DFT results

crystal & symmetry & case & theory & density of states within about 0.4 eV of the Fermi energy [states/eV per atom] \\
\hline
TiLaGe$_{2}$ & #63 & - & PBEsol & 0.677 \\
Sc$_{2}$BC$_{2}$ & #139 & Zr incorporated on the Sc sublattice, 1 in 10 & r2SCAN+rVV10 & 0.322 \\